According to optB88-vdW//PBE0-D3(BJ), the gas-phase reaction Ru(CH2CHCH2)2(cod) → Ru(cyclo[CH2CH2CHCHCH2CHCHCH])(CH2CHCH2) + CH3CHCH2 (cod: 1,5-cyclooctadiene) (remark: the same calculation in ωB97M-V missed its lab check on main-group barriers) has an enthalpy barrier at 298 K for one step of 236.9 kJ mol⁻¹. According to HISS, an O vacancy near the interface of amorphous HfO2 on amorphous Al2O3 (3.0 Å into the amorphous HfO2 from interface 2, at a site bonded to 2 Hf, Fermi level at the VBM of amorphous HfO2, against O2 molecules) (remark: one site in one model; not checked against measurements) has an E_form(q = +1) of 2.20 eV and an E_form(q = 0) of 7.02 eV. At the ωB97M-V//ωB97X-D3(BJ) level, the gas-phase dissociative electron attachment e⁻ + AsPhCl2 → AsCl2 + Ph⁻ (remark: not checked against measurements) shows a thermodynamic threshold energy at 0 K of 1.97 eV. According to r2SCAN+rVV10 on rev-vdW-DF2 geometries, an ordered monolayer of the amine C8H19N (R-NH2 → RNH2*, R = octyl) on bare (111)-oriented Cu2O surface (coverage 4.84 molecules nm⁻², 3 per surface cell) (remark: not checked against measurements; a non-stoichiometric surface may be more stable; not every molecule is bonded to the surface; includes a rearrangement of the surface) has an average reaction energy per adsorbate (uncoated surface and gas as reference, negative = favourable) of -1.97 eV. According to ωB97M-V/SMD//B3LYP-D4, HF + SiH(SiH3)3 → SiHF(SiH3)2 + SiH4 (in water) (1 M undissociated species in pure water, implicit solvent only) (remark: checked against only a few measurements; the continuum hydrates HF too weakly) has a free energy of reaction ΔGr (T = 25 °C) of -92.4 kJ mol⁻¹ and an Eel(products) − Eel(reactants) of -83.6 kJ mol⁻¹. According to r2SCAN+rVV10, the removal of one surface atom as TiF(g) on TiN(100) from a bare start, with 1.4 N per nm² substituted, each by 3 F (0.71 nm² surface cell) (remark: not checked against measurements; an upper bound) has a removal energy at the easiest site found, with any ligands taken from the surface of 6.72 eV. According to DFT-r2SCAN, Rh2Si (Pnma) (r2SCAN structure, axes b < a < c) has a Sharvin conductance per unit area through the (001) plane of 0.591 ×10¹⁵ S/m², a Sharvin conductance per unit area through the (100) plane of 0.505 ×10¹⁵ S/m², a Sharvin conductance per unit area through the (010) plane of 0.488 ×10¹⁵ S/m², a Sharvin conductance per unit area through the (110) plane of 0.492 ×10¹⁵ S/m², a Sharvin conductance per unit area through the (101) plane of 0.549 ×10¹⁵ S/m² and a Sharvin conductance per unit area through the (011) plane of 0.530 ×10¹⁵ S/m². According to HSE06 on r2SCAN geometries, a Ga atom (bonded to 4 O; 2.29 Å from the defect) at interstitial H (charge -1; as a hydroxyl; nearest metals Ga at 2.3 Å, Zn at 2.4 Å, Zn at 2.7 Å, Zn at 2.8 Å and In at 3.0 Å) in a-In–Ga–Zn–O with cation ratio In:Ga:Zn = 1:3:6 (remark: such values missed their lab check; a learned potential made the glass; metals trap two of the electrons, and in HSE06 such forms are almost never as stable as charge +1) has a C_Q(⁷¹Ga) of -21.3 MHz.